Computed values

Compound	Space group	System	Method	Remark	Net moment [μB per atom]
tetragonal bilayer strontium ruthenate	-	under biaxial strain of +2% in the (110) plane, other dimensions fixed	r²SCAN	-	0.34
VPtTe4	P2/m	-	r2SCAN+D3(BJ)	-	0.30
Fe8Ag	I4/mmm	-	r²SCAN	-	2.38
Rh7Co	I4/mmm	-	GGA-PBEsol	-	0.00
Cr2Ga2SeS5	Cm	ferromagnetic (001) sheets with alternating magnetization	HSEsol	-	0.00
MgVF6	C2/m	C2/m chemical order, 100% hetero-pairs	r²SCAN	-	0.12
RbTiBr3	P63/mmc	-	HSE	doubtful: the k-mesh, or the interpolation on it, may be too coarse	0.20
MnFeNi4Ga2	P4/mmm	+3% uniaxial strain along [001], other dimensions held	AM05	-	0.97